With GAM, we obtain for Nb substituting for Cr in CrN2 in P63/mmc (1 in 18) a calculated largest eigenvalue gap in the neighborhood of the Fermi level of 0.381 eV and a calculated electronic gap between occupied and empty levels of 0.000 eV. Calculations on CuIn4AlSe8 in P-42m with DD-r²SCANH yield a calculated largest eigenvalue gap in the neighborhood of the Fermi level of 1.418 eV and a calculated electronic gap between occupied and empty levels of 1.418 eV. With HSE06 hybrid DFT, we obtain for P substituting for Se in IrGeSe in P-1 (1 in 12) a calculated largest eigenvalue gap in the neighborhood of the Fermi level of 1.271 eV and a calculated electronic gap between occupied and empty levels of 0.000 eV. With DSH, we obtain for a neutral Cd monovacancy (V_Cd) (site 4 of 5) in trigonal HgCd5S4Se2 in No. 156 (supercell size: 36 atoms) (remark: doubtful: the moment doesn't fit the electron count, so bands are partly filled on this k-mesh) a calculated largest eigenvalue gap in the neighborhood of the Fermi level of 1.058 eV, a calculated electronic gap between occupied and empty levels of 0.000 eV, a net magnetic moment of the simulation cell (spin only) of 1 μB and a highest spin magnetic moment among all atomic sites of 0.395 μB. Calculations on an I substitutional on S (I_S) (site 2 of 3) in orthorhombic Pb8S7Se in No. 65 (1 out of 14) with TASK yield a calculated largest eigenvalue gap in the neighborhood of the Fermi level of 1.374 eV and a calculated electronic gap between occupied and empty levels of 0.000 eV. With r2SCAN meta-GGA, we obtain for SnZrCl6 in R-3 a calculated largest eigenvalue gap in the neighborhood of the Fermi level of 2.516 eV and a calculated electronic gap between occupied and empty levels of 2.516 eV. Calculations on an Au substitutional on Si (Au_Si) in K2NiF4-type Ca2SiO4 in No. 139 (1 out of 5) with DFT (PBEsol) yield a calculated largest eigenvalue gap in the neighborhood of the Fermi level of 2.352 eV and a calculated electronic gap between occupied and empty levels of 0.426 eV. With evGW0@r²SCAN, we obtain for a neutral Te monovacancy (V_Te) (next to 2 Mo and 1 W) in orthorhombic Mo3WS4Te4 in No. 25 (supercell size: 24 atoms) a calculated largest eigenvalue gap in the neighborhood of the Fermi level of 0.780 eV and a calculated electronic gap between occupied and empty levels of 0.780 eV. Calculations on As substituting for Se (site 2 of 3) in La3CuSiSe7 in P63 (1 in 14) with HSE06 hybrid DFT yield a calculated largest eigenvalue gap in the neighborhood of the Fermi level of 1.688 eV and a calculated electronic gap between occupied and empty levels of 0.000 eV. Calculations on a neutral Ga-on-Ti antisite (Ga_Ti) in monoclinic Ti2Ga2O7 in No. 14 (supercell size: 44 atoms) with SOGGA11-X yield a calculated largest eigenvalue gap in the neighborhood of the Fermi level of 3.779 eV, a calculated electronic gap between occupied and empty levels of 3.258 eV, a net magnetic moment of the simulation cell (spin only) of 1 μB and a highest spin magnetic moment among all atomic sites of 0.692 μB. With DD-PBE0, we obtain for trigonal Al2SrGe2O8 in No. 147 a calculated largest eigenvalue gap in the neighborhood of the Fermi level of 7.835 eV and a calculated electronic gap between occupied and empty levels of 7.835 eV. With HSE06 hybrid DFT, we obtain for a neutral S monovacancy (V_S) (site 5 of 6) in monoclinic Zn7S6Te in No. 8 (supercell size: 42 atoms) a calculated largest eigenvalue gap in the neighborhood of the Fermi level of 2.229 eV and a calculated electronic gap between occupied and empty levels of 2.229 eV.